DFT results

A neutral vacancy on the Ta sublattice (V$_{Ta}$) (site 3 of 3) in Ta$_{6}$NbWC$_{8}$ (space group Immm) (relative to the pure elements, supercell of 32 atoms) was studied in PBEsol (remark: doubtful), where its energy of formation equals 4.31 eV.
A Ca-on-K substitution (Ca$_{K}$) in KIn$_{2}$ClBr$_{2}$ (space group I4/mmm) (1 in every 5 substituted) was studied in PBEsol, where its reflectance R at λ = 589 nm equals 17.99 %, its 589 nm refractive index equals 2.419, its Im(ñ) at 589 nm equals 0.330, its 193 nm refractive index equals 1.486 and its Im(ñ) at 193 nm equals 1.154.